Computed values

isolated Al adatom on Cu(100) under 3% biaxial tensile strain by r2SCAN+rVV10 (remark: not checked against measurements) -> adatom migration barrier for hopping in the most favorable direction 0.607 eV, exchange diffusion barrier with a surface atom 0.468 eV
a single Ga adatom on monolayer MoS2 by PBEsol (remark: the same calculation in r2SCAN+rVV10 missed its lab check on barriers) -> adatom migration barrier for hopping in the most favorable direction 0.158 eV
a single Co adatom on Al(111) under 1.5% of biaxial compression by PBEsol (remark: not checked against measurements; the adatom is metastable, as it's lower once it enters or rearranges the surface; functionals disagree on its spin) -> adatom migration barrier for hopping in the most favorable direction 0.056 eV
a single Zn adatom on Si(111), with one Cl on each top Si atom by HSE06//r2SCAN+rVV10 (remark: the same calculation in r2SCAN+rVV10 missed its lab check on barriers; a barrier under about 0.01 eV isn't resolved) -> adatom migration barrier for hopping in the most favorable direction 0.008 eV